[HSE06 ΔSCF on r2SCAN geometries] InGaZnO4 (amorphous, quench rate = 3 K/ps), O atom (of a hydroxyl; neighbours Ga at 2.03 Å (which has 5 O), In at 2.26 Å (6 O), Zn at 2.38 Å (5 O); H at 0.968 Å; 0.97 Å from the defect) at interstitial H (charge +1; as a hydroxyl; nearest metals Ga at 2.5 Å, Zn at 2.7 Å, Zn at 2.7 Å, In at 2.8 Å and Zn at 2.8 Å) (remark: a learned potential made the glass; without the cell's charged background, about 0.2 eV higher per unit of positive charge): O 1s BE shift vs. mean O BE of the defect-free film = 1.51 eV